| compound | system | theory | remark | result |
|---|---|---|---|---|
| amorphous Si3N4 with 4.3 NH2 and 4.3 NH per nm² | reaction N-H* + Ru(EtCp)2 → N-Ru(EtCp)* + EtCpH (Ru(EtCp)2 = bis(ethylcyclopentadienyl)ruthenium) at a full inhibitor layer of CF3COOH (bound by CF3COOH + NH2* → C2O2F3* + NH3; 3.4 per nm²), less one molecule per cell,, 1.16 nm² cell | r2SCAN+rVV10 | not checked against measurements; its edge-sharing tetrahedra may be unusually reactive; one patch of a glass that a learned potential made; the slab has a lower form | transition-state energy (relative to the separated reactants) 2.10 eV; activation barrier (from the adsorbed state) 3.01 eV; shift of the transition-state energy by the inhibitor (inhibited less uninhibited surface, each at its best site) 0.49 eV; reaction energy (from the separated reactants to the adsorbed products) 1.41 eV; reaction energy (from the separated reactants to the separated products) 2.47 eV |
| amorphous SiO2 with 4.1 OH per nm² | reaction [C6H4N3]* + Ru(tmm)(CO)3 → [C6H4N3]Ru(tmm)(CO)2* + CO (Ru(tmm)(CO)3 = tricarbonyl(trimethylenemethane)ruthenium) at a full inhibitor layer of benzotriazole (bound by benzotriazole + OH* → C6H4N3* + H2O; 2.1 per nm²), 1.45 nm² cell | rev-vdW-DF2//r2SCAN+rVV10 | not checked against measurements; from a constrained structure, not a true saddle; one patch of a glass that a learned potential made; the slab has a lower form; the true top may be higher | transition-state energy (relative to the separated reactants) 0.50 eV; activation barrier (from the adsorbed state) 1.21 eV |
| amorphous Al2O3 film surface with an areal OH density of 7.2/nm² | reaction O-H* + butanal → O-(butanal·H)*, A = 1.11 nm² per cell | rev-vdW-DF2//r2SCAN+rVV10 | r2SCAN+rVV10 missed its lab check on barriers; one patch of a glass that a learned potential made; other bonds change too; the slab has a lower form | transition-state energy (relative to the separated reactants) -0.07 eV |
| a-Si2N2O with mixed termination (1.7 NH2 + 3.4 OH + 3.4 NH per nm²) | reaction O-[C3H9Si]* + MoO2Cl2 → O-MoOCl2(O[C3H9Si])* at a full inhibitor layer of (dimethylamino)trimethylsilane (bound by SiMe3(NMe2) + H* → SiC3H9* + C2H7N; 2.5 per nm²), less one molecule per cell,, A = 1.18 nm² per cell | optB88-vdW//r2SCAN+rVV10 | not checked against measurements; an unconfirmed saddle; its edge-sharing tetrahedra may be unusually reactive; one patch of a glass that a learned potential made; the slab has a lower form | transition-state energy (relative to the separated reactants) 1.05 eV; activation barrier (from the adsorbed state) 2.19 eV |
| organosilicate glass (SiCOH) with 25% of its bridges as Si-CH2-Si (Si32C16O48H32 model) | reaction Si-O + HF → Si-F + H-O of one molecule with one Si-O bond, scission of a representative 1.63 Å bond, with 4 O around the attacked silicon and 2 Si subtending 128° at the leaving oxygen | r2SCAN+rVV10 | barely checked against measurements; the glass is a bond-switching model; probably about 0.2 eV too low, to judge by coupled cluster on molecules | transition-state energy (relative to the free gas and the empty glass) 1.10 eV; activation barrier (from the molecule's lowest state beside the bond) 1.55 eV |
| amorphous SiBCN with 8% H (modelled as Si28B24N54C8H10) | reaction Si-N + NH3 → Si-NH2 + H-N of one molecule with one Si-N bond, at one 1.75 Å bond picked as typical, with the attacked Si bonded to 4 N, and the leaving N to 3 Si at angles of 99° and 125° to the bond | rev-vdW-DF2 on r2SCAN+rVV10 geometries | barely checked against measurements; the glass is a bond-switching model; this glass's gap and easiest reactions may be those of defects; probably about 0.2 eV too low, to judge by coupled cluster on molecules; the attacked bond doesn't fully break | transition-state energy (relative to the free gas and the empty glass) 3.90 eV; activation barrier (from the molecule's lowest state beside the bond) 4.54 eV |
| clean Cu(111) | reaction [C5H9O2]* + Ru(tmm)(CO)3 → [C5H9O2]Ru(tmm)(CO)2* + CO (Ru(tmm)(CO)3 = tricarbonyl(trimethylenemethane)ruthenium) at a full inhibitor layer of pivalic acid (bound by tBuCOOH → C5H9O2* + ½ H2; 3.4 per nm²), A = 1.48 nm² per cell | optB88-vdW//r2SCAN+rVV10 | not checked against measurements; a higher saddle may lie on the way; an unconfirmed saddle | transition-state energy (relative to the separated reactants) 2.26 eV; activation barrier (from the adsorbed state) 2.87 eV |
| clean W(110) | reaction Hf(NMe2)4 → C8H23HfN4* + H* (by C-H scission; Hf(NMe2)4 = tetrakis(dimethylamido)hafnium) at a full inhibitor layer of 3-hexyne (bound by hexyne → C6H9* + ½ H2; 3.4 per nm²), A = 1.48 nm² per cell | optB88-vdW//r2SCAN+rVV10 | not checked against measurements; an unconfirmed saddle | transition-state energy (relative to the separated reactants) 0.89 eV; activation barrier (from the adsorbed state) 1.80 eV; shift of the transition-state energy by the inhibitor (inhibited less uninhibited surface, each at its best site) 3.81 eV |
| a-SiOCN (11 at.% H, Si40O40N18C10H14 supercell) | reaction Si-N + NH3 → Si-NH2 + H-N of one molecule with one Si-N bond, for cleavage of one typical 1.73 Å bond between the Si under attack (bound to 2 O, 1 N, 1 C) and the departing N (bound to 3 Si, at 116° and 118° to that bond) | PBE0-D3(BJ) on r2SCAN+rVV10 geometries | barely checked against measurements; the glass is a bond-switching model; probably about 0.2 eV too low, to judge by coupled cluster on molecules; the attacked bond doesn't fully break; a higher saddle may lie on the way | transition-state energy (relative to the free gas and the empty glass) 2.17 eV; activation barrier (from the molecule's lowest state beside the bond) 2.80 eV |
| bare Ru(0001) | reaction Ru(EtCp)2 → C14H17Ru* + H* (by C-H scission; Ru(EtCp)2 = bis(ethylcyclopentadienyl)ruthenium) at a full inhibitor layer of HCOOH (bound by HCOOH → CHO2* + ½ H2; 7.6 per nm²), 1.57 nm² cell | optB88-vdW//r2SCAN+rVV10 | not checked against measurements; from a constrained structure, not a true saddle | transition-state energy (relative to the separated reactants) 2.62 eV; activation barrier (from the adsorbed state) 3.66 eV; shift of the transition-state energy by the inhibitor (inhibited less uninhibited surface, each at its best site) 4.29 eV |
| amorphous HfO2 film surface with an areal OH density of 6.7/nm² | reaction [C6H5N]H* + Hf(NEtMe)4 → [C6H5N]Hf(NEtMe)3* + HNEtMe (Hf(NEtMe)4 = tetrakis(ethylmethylamido)hafnium) at a full inhibitor layer of aniline (bound by aniline + OH* → C6H6N* + H2O; 4.2 per nm²), A = 1.19 nm² per cell | optB88-vdW//r2SCAN+rVV10 | not checked against measurements; a higher saddle may lie on the way; an unconfirmed saddle; one patch of a glass that a learned potential made | transition-state energy (relative to the separated reactants) 1.24 eV |
| TiN (100), bare | reaction [C2H3O2]* + Mo(C6H6)2 → [C2H3O2]Mo(C6H6)* + C6H6 at a full inhibitor layer of acetic acid (bound by AcOH → C2H3O2* + ½ H2; 5.6 per nm²), less one molecule per cell,, A = 1.78 nm² per cell | optB88-vdW//r2SCAN+rVV10 | not checked against measurements; a structure isn't fully relaxed; from a constrained structure, not a true saddle | transition-state energy (relative to the separated reactants) 2.31 eV |